LiFeZrSnO6 (space group R3) by WC (remark: not the ground state; doubtful: it includes the strain energy of another functional's geometry) => energy relative to the composition-weighted average of LiFeSn2O6 and LiFeZr2O6 in their R3 forms 22.55 meV per atom